## RbZn2Sb2 [Pnma], (111) surface
r²SCAN results
E_surf: 0.4 J/m^2

## Cs2CaGeCl6 [Fm-3m], gap: G0W0
G0W0 from r2SCAN results
calculated minimum direct G0W0 band gap without excitonic effects: 6.02 eV